We ran r2SCAN on the (011) surface of MoMn4C2 in P21 and found that its surface energy is 2.11 J m⁻².
When LaAgSb2O5 in P21/c, #14 is calculated with r²SCAN+rVV10, the enthalpy of formation is -1.95 eV per atom.